Calculated properties

According to DD-PBE0, substitutional F at the O site in a-InGaZnO with In:Ga:Zn = 1:4:1 (threefold O site in the pristine host, with Ga at 1.82 Å, Zn at 1.96 Å and In at 2.08 Å) (remark: a learned potential made the glass; not checked against measurements; one site in one model) has a Fermi level, counted upwards from the conduction band minimum, at which the ion takes two electrons and parts into a neutral O vacancy and a distant ion (charge +1) of -0.48 eV. According to HSE06, chlorine substituting for oxygen in amorphous gallium zinc oxide with Ga:Zn = 1:2 (on a fourfold-coordinated O site with Zn neighbors at 1.90, 1.92, 1.95 and 2.04 Å in the defect-free host) (remark: a learned potential made the glass; not checked against measurements; one site in one model; may include the glass's own relaxation; includes a lasting rearrangement of the glass) has a Fermi level, counted upwards from the conduction band minimum, at which the ion takes two electrons and parts into a neutral O vacancy and a distant ion (charge +1) of -0.33 eV. According to HSE06, fluorine substituting for oxygen in amorphous indium gallium oxide with In:Ga = 1:2 (at the oxygen site bound to gallium at 1.94 and 1.97 Å and to indium at 2.19 Å before defect formation) (remark: a learned potential made the glass; not checked against measurements; one site in one model) has a Fermi level, counted upwards from the conduction band minimum, at which the ion takes two electrons and parts into a neutral O vacancy and a distant ion (charge +1) of 0.90 eV. According to DD-PBE0, substitutional Cl at the O site in amorphous InGaZnO$_{4}$ quenched at 3 K/ps (O site, original bond lengths 1.98 Å (Zn) and 2.15, 2.17, 2.19 Å (In)) (remark: a learned potential made the glass; not checked against measurements; one site in one model) has a Fermi level, counted upwards from the conduction band minimum, at which the ion takes two electrons and parts into a neutral O vacancy and a distant ion (charge +1) of 0.17 eV. According to HSE06, fluorine substituting for oxygen in amorphous indium gallium oxide with In:Ga = 1:5 (at an O site with original Ga–O bond lengths of 1.84, 1.84 and 1.92 Å) (remark: a learned potential made the glass; not checked against measurements; one site in one model; it settled at another place or with other bonds; includes a lasting rearrangement of the glass) has a Fermi level, counted upwards from the conduction band minimum, at which the ion takes two electrons and parts into a neutral O vacancy and a distant ion (charge +1) of 0.35 eV. At the HSE06 (relaxed in HSE06) level, F on O's site in amorphous In-Ga-Zn oxide (In:Ga:Zn = 1:1:2) (at an O site originally bonded to Ga at 1.79 Å, Ga at 1.85 Å, Zn at 1.94 Å) (remark: a learned potential made the glass; not checked against measurements; one site in one model; it settled at another place or with other bonds) shows a Fermi level, counted upwards from the conduction band minimum, at which the ion takes two electrons and parts into a neutral O vacancy and a distant ion (charge +1) of 0.13 eV.